Calculated properties

With PET-MAD-S 1.6+D3(BJ) (machine-learned potential), we obtain for hexagonal ordered W0.5Mo0.5Se2 (No. 187) (under biaxial strain of -1.5% in the (0001) plane) a lowest optical phonon at the zone centre (negative if imaginary) of 20.85 cm⁻¹.
Calculations on Ge3SiO8 (R-3) (+2.4% biaxial strain in the (0001) plane, other dimensions held) with MACE-MPA-0 (machine-learned potential) yield an energy relative to the unstrained cell of 18.37 meV/atom and a mean in-plane stress, positive in tension of 13.28 GPa.
With RPBE, we obtain for trigonal ReSnTe4 (No. 156) a density of states within about 0.2 eV of the Fermi level of 0.843 states/eV per atom.
With DFT (r2SCAN), we obtain for BaTeF6 (Fdd2) (-1% uniaxial strain along [010]) a longest distance from Ba to its first shell of neighbours of 3.136 Å and a mean transverse strain of 0.262 %.